Calculated properties

1. Mn₂Na₄O₅ (010) in Fddd: r²SCAN ionization energy 3.02 eV
2. Bi2O2S in Pnnm, (010) surface: r²SCAN ionization energy 5.68 eV
3. Ba2ZnMoO6 in Fm-3m, (110) surface: r²SCAN ionization energy 5.64 eV
4. LiSi₃P₃ (010) in Pbam: r²SCAN ionization energy 5.29 eV